At the PBEsol+DMFT level, a film, in (010) orientation, of calcium manganese oxide Ca₂MnO₄ (roughly 14 angstroms thick, using the ordered phase's crystallographic axes, outermost calcium atoms replaced by lead) shows a largest local d moment surviving at long times in the paramagnet of 3.015 μ_B and a highest instantaneous on-site magnetic moment of the d electrons of 3.206 μ_B.
At the PBEsol+DMFT level, Ru2O5 in C2/m shows a largest local d moment surviving at long times in the paramagnet of 0.182 μ_B and a highest instantaneous on-site magnetic moment of the d electrons of 1.669 μ_B.
According to PBEsol+DMFT, the nickel zinc arsenide Ni₅Zn₂As in I4/mmm has a largest local d moment surviving at long times in the paramagnet of 0.152 μ_B, a highest instantaneous on-site magnetic moment of the d electrons of 0.989 μ_B and a ratio of the quasiparticle effective mass to the band mass of 1.453.
At the PBEsol+DMFT level, the (100) facet of calcium iron nickel silicide CaFeNiSi₂ in I4̄m2 (7.7-Å-thick slab) shows a largest local d moment surviving at long times in the paramagnet of 1.617 μ_B, a highest instantaneous on-site magnetic moment of the d electrons of 2.151 μ_B and a ratio of the quasiparticle effective mass to the band mass of 3.305.
According to PBEsol+DMFT, the strontium molybdenum nickel phosphide SrMoNiP₂ in I4̄m2 has a largest local d moment surviving at long times in the paramagnet of 0.164 μ_B and a highest instantaneous on-site magnetic moment of the d electrons of 1.744 μ_B.
According to PBEsol+DMFT, the Ni-Ag-In compound Ni₄AgIn in F4̄3m (remark: not the ground state) has a largest local d moment surviving at long times in the paramagnet of 0.166 μ_B and a highest instantaneous on-site magnetic moment of the d electrons of 1.000 μ_B.
According to PBEsol+DMFT, an arsenic-for-sulfur substitution (As_S) (next to 1 Mo and 2 Nb) in niobium molybdenum vanadium sulfide Nb₂MoVS₈ in Pmm2 (with 12.5% arsenic) has a largest local d moment surviving at long times in the paramagnet of 0.741 μ_B and a highest instantaneous on-site magnetic moment of the d electrons of 1.902 μ_B.
According to PBEsol+DMFT, the Sc-Rh-Al compound Sc₃Rh₂Al in P4/mmm has a largest local d moment surviving at long times in the paramagnet of 0.054 μ_B and a highest instantaneous on-site magnetic moment of the d electrons of 1.194 μ_B.
At the PBEsol+DMFT level, a germanium-for-aluminum substitution (GeAl) (next to 8 Al and 4 Ta) in Ti-Ta-Ni-Al compound TiTaNiAl₅ in P4/mmm (site fraction 1/20) shows a largest local d moment surviving at long times in the paramagnet of 0.413 μ_B and a highest instantaneous on-site magnetic moment of the d electrons of 1.695 μ_B.
According to PBEsol+DMFT, the Zr-Ti-Ta-W compound ZrTiTa₁₂W₂ in Fm3̄ has a largest local d moment surviving at long times in the paramagnet of 0.106 μ_B, a highest instantaneous on-site magnetic moment of the d electrons of 1.586 μ_B and a ratio of the quasiparticle effective mass to the band mass of 1.011.
According to PBEsol+DMFT, CrB-type NiB has a largest local d moment surviving at long times in the paramagnet of 0.024 μ_B and a highest instantaneous on-site magnetic moment of the d electrons of 1.055 μ_B.
According to PBEsol+DMFT, Fe3Ge in Pm-3m has a largest local d moment surviving at long times in the paramagnet of 1.745 μ_B and a highest instantaneous on-site magnetic moment of the d electrons of 2.308 μ_B.